1. O<sub>3</sub>Sn<sub>2</sub>Zn (Pmn2<sub>1</sub>, no. 31): rVV10 harmonic average of the effective mass of holes over crystal directions 0.592 m₀, shear modulus (VRH average) 11.16 GPa, polycrystalline Young's modulus (Hill) 29.10 GPa, ν<sub>H</sub> 0.304
2. AgCu<sub>2</sub>Li<sub>3</sub>P<sub>2</sub>S<sub>8</sub> (C2, no. 5): r2SCAN harmonic average of the effective mass of holes over crystal directions 0.957 m₀, alloy formation enthalpy from the Aem2 parent compounds Ag<sub>2</sub>CuPS<sub>4</sub> and Li<sub>2</sub>CuPS<sub>4</sub> 1.933 meV/atom
3. GeMgN<sub>2</sub> (I-42d, no. 122): r2SCAN harmonic average of the effective mass of holes over crystal directions 0.590 m₀
4. AgBCd<sub>2</sub>Se<sub>4</sub> (I-4, no. 82): TASK harmonic average of the effective mass of holes over crystal directions 0.335 m₀